We ran r2SCAN on a neutral vacancy on the mercury sublattice (VHg) in Cs2SnHg2Te4 in #2 (supercell size: 36 atoms, reference: pure elements) (remark: doubtful: it includes the strain energy of another functional's geometry) and found that its defect formation energy is 0.44 eV.